Calculated properties

With linear response in r2SCAN, we obtain for samarium copper silicide (SmCu2Si2) (I4/mmm) a λep (r2SCAN, with any SOC correction) of 0.23. Calculations on the Zr-Pd-Cu compound ZrPd2Cu (I4/mmm) with linear response in r2SCAN yield a λep (r2SCAN, with any SOC correction) of 0.19. With linear response in r2SCAN, we obtain for the La-Pd compound La3Pd4 (R-3) a λep (r2SCAN, with any SOC correction) of 0.50. With linear response in r2SCAN, we obtain for the V-Mo-Ru compound V3Mo2Ru (Cmmm) a λep (r2SCAN, with any SOC correction) of 0.32. Calculations on Y3In5 (Cmcm) with linear response in r2SCAN yield a λep (r2SCAN, with any SOC correction) of 0.38. Calculations on palladium sulfide (Pd4S) (P-421c) with linear response in r2SCAN yield a λep (r2SCAN, with any SOC correction) of 0.36. Calculations on the Y-Ni-In compound YNi4In6 (I-42m) with linear response in r2SCAN yield a λep (r2SCAN, with any SOC correction) of 0.18. With linear response in r2SCAN, we obtain for calcium silver silicide (CaAg2Si2) (I4/mmm) a λep (r2SCAN, with any SOC correction) of 0.25. Calculations on niobium molybdenum boride (NbMoB) (Cmcm) with linear response in r2SCAN yield a λep (r2SCAN, with any SOC correction) of 0.32. Calculations on cubic perovskite BaNbO3 (Pm-3m) with linear response in r2SCAN yield a λep (r2SCAN, with any SOC correction) of 0.20. Calculations on holmium rhodium boride (Ho2Rh6B) (Fm-3m) with linear response in r2SCAN yield a λep (r2SCAN, with any SOC correction) of 0.27. Calculations on Ge1 Si1 Ti1 (Cmcm) (spin-orbit: if heavy) with linear response in r2SCAN yield a λep (r2SCAN, with any SOC correction) of 0.23. With linear response in r2SCAN, we obtain for the Zr-Zn-In compound Zr2ZnIn3 (Cmmm) a λep (r2SCAN, with any SOC correction) of 0.28. With linear response in r2SCAN, we obtain for CsCl-type YIn a λep (r2SCAN, with any SOC correction) of 0.26. Calculations on the Sm-Pd-Al compound SmPd2Al3 (P6/mmm) with linear response in r2SCAN yield a λep (r2SCAN, with any SOC correction) of 0.42. Calculations on Cu2Ag7 (I4/mmm) with linear response in r2SCAN yield a λep (r2SCAN, with any SOC correction) of 0.17. Calculations on the Ca-Ni-In compound CaNiIn4 (Cmcm) with linear response in r2SCAN yield a λep (r2SCAN, with any SOC correction) of 0.31. Calculations on scandium aluminum oxide (Sc5Al2O2) (Imma) with linear response in r2SCAN yield a λep (r2SCAN, with any SOC correction) of 0.31. With linear response in r2SCAN, we obtain for L12 LaPd3 a λep (r2SCAN, with any SOC correction) of 0.13. Calculations on yttrium indium nitride (Y3InN2) (P63/mmc) with linear response in r2SCAN yield a λep (r2SCAN, with any SOC correction) of 0.57. With linear response in r2SCAN, we obtain for vanadium molybdenum boride (VMo5B4) (P4/m) a λep (r2SCAN, with any SOC correction) of 0.56. Calculations on MoZn7 (Fm-3m) with linear response in r2SCAN yield a λep (r2SCAN, with any SOC correction) of 0.28. With linear response in r2SCAN, we obtain for strontium copper silicide (SrCu3Si2) (C2/m) a λep (r2SCAN, with any SOC correction) of 0.47. Calculations on beta-PdZn (P4/mmm) with linear response in r2SCAN yield a λep (r2SCAN, with any SOC correction) of 0.18.